Computed values

compound	space group	theory	result
C$_{5}$H$_{10}$ClN$_{3}$	P2$_{1}$/c	r²SCAN+SOC	valence spin splitting 0.00 meV; valence spin splitting coefficient α 0.00 eV Å; conduction spin splitting 0.00 meV; conduction spin splitting coefficient α 0.00 eV Å
Nb$_{4}$NiRh$_{4}$	I4/mmm	r2SCAN	states at the Fermi level per eV per atom of its element (Nb 4d) 1.11; states at the Fermi level per eV per atom of its element (Ni 3d) 0.74; states at the Fermi level per eV per atom of its element (Rh 4d) 0.82
MgTi$_{14}$O$_{25}$	C2/c	r²SCAN+U	mean Bader basin volume (Mg) 4.8 Å³; mean Bader basin volume (Ti) 7.8 Å³; mean Bader basin volume (O) 14.2 Å³
Li$_{2}$PdP$_{2}$O$_{7}$	Imma	HSE06	calculated least direct gap 2.97 eV; calculated band gap with spin-orbit coupling 2.95 eV